Calculated properties

- gaseous RuBr2(CO)3⁻, doublet, anion of: dibromotricarbonylruthenium: ωB97X-D3(BJ) lowest spin population on any one carbonyl ligand from Hirshfeld analysis 0.08, maximum net Hirshfeld spin population (α − β) on one metal-bound CO 0.12